DFT results

Task: estimate the DFT (LDA) result for TaWMo (space group I4mm).
Answer: density of states within about 0.2 eV of the Fermi level 0.394 states/eV per atom and mean Fermi velocity 7.982 10⁵ m/s